Computed values

r²SCAN+rVV10 run on SbAsTe3 in C2/m, (100) surface finished: surface energy = 0.21 J/m2